We ran r²SCAN+rVV10 on (ClO2)BF4 (Cc) and found that its electron mass (at 4° from the normal to the bc plane) is 4.9 m_e, its electron mass (along b) is 6.8 m_e and its electron mass (at 4° from c) is 20 m_e.
When NiFeCrO4 spinel (P4_122) is calculated with r²SCAN+U, the electron mass (in the ab plane) is 13 m_e and the electron mass (along c) is 14 m_e.
We ran r2SCAN meta-GGA on BaBi6O4(AsO4)4 (P-1) and found that its electron mass (at 13° from [10−1]) is 0.74 m_e, its electron mass (at 11° from [101]) is 1.3 m_e and its electron mass (at 11° from the normal to the ac plane) is 3.0 m_e.
When CuWO4 (P-1) is calculated with r2SCAN meta-GGA, the electron mass (at 28° from b) is 2.2 m_e, the electron mass (at 26° from a) is 19 m_e and the electron mass (at 20° from the normal to the ab plane) is 33 m_e.
When Cs3Ca2SnCl9 (P-3m1) is calculated with r²SCAN+rVV10, the electron mass (in the ab plane) is 0.72 m_e and the electron mass (along c) is 2.9 m_e.
We ran r2SCAN meta-GGA on TlIn5S7 (P2_1/m) and found that its electron mass (along b) is 0.30 m_e, its electron mass (along [10−1]) is 0.46 m_e and its electron mass (at 26° from the normal to the bc plane) is 0.70 m_e.
We ran r2SCAN meta-GGA on CaAg2TiS4 (I-42m) and found that its electron mass (in the ab plane) is 1.5 m_e and its electron mass (along c) is 0.69 m_e.
We ran r2SCAN meta-GGA on PmPuO4 (R-3m) and found that its electron mass (in the ab plane) is 4.4 m_e and its electron mass (along c) is 10 m_e.
When TlCaBiCl6 (P-31c) is calculated with r²SCAN+rVV10, the electron mass (in the ab plane) is 1.6 m_e and the electron mass (along c) is 1.4 m_e.
When MnPdCl6 (P-31m) is calculated with r²SCAN+U+rVV10, the electron mass (in the ab plane) is 6.1 m_e and the electron mass (along c) is 1.8 m_e.
When BiMnO4 (P2/c) is calculated with r²SCAN+U, the electron mass (at 7° from the normal to the ab plane) is 0.80 m_e, the electron mass (at 7° from a) is 2.5 m_e and the electron mass (along b) is 3.1 m_e.
When Ge2N3H (Cmc2_1) is calculated with r2SCAN meta-GGA, the electron mass (along c) is 0.29 m_e, the electron mass (along b) is 0.32 m_e and the electron mass (along a) is 0.33 m_e.
We ran r²SCAN+rVV10 on RbBr2Cl (R3m) and found that its electron mass (in the ab plane) is 4.6 m_e and its electron mass (along c) is 0.47 m_e.
We ran r2SCAN meta-GGA on Bi2ZrO5 (Pnma) and found that its electron mass (along b) is 0.31 m_e, its electron mass (along a) is 0.42 m_e and its electron mass (along c) is 0.91 m_e.
When CsGdBeS3 (Cmcm) is calculated with r²SCAN+rVV10, the electron mass (along a) is 0.47 m_e, the electron mass (along b) is 1.4 m_e and the electron mass (along c) is 1.5 m_e.
We ran r2SCAN meta-GGA on 2H-LiNbSe2 and found that its electron mass (in the ab plane) is 0.70 m_e and its electron mass (along c) is 0.47 m_e.